Computed values

We ran r2SCAN+rVV10 on the etch step HF(g) → F (on 3 Ni) + H (on 3 Ni) (HF breaking its H-F bond) on bare Ni(111) (0.83 nm² cell) and found that its Bader atomic charge of the reacting fluorine atom in the transition-state structure is -0.65 e and its Bader atomic charge of the reacting hydrogen atom in the transition-state structure is 0.13 e.